First-principles data

| Compound | Space group | System | Functional | Surface energy σ [J m⁻²] |
|---|---|---|---|---|
| Cd2HgSeTe2(11-20) surface | P3m1 | 9.0 Å thick film | DFT-PBEsol | 0.2 |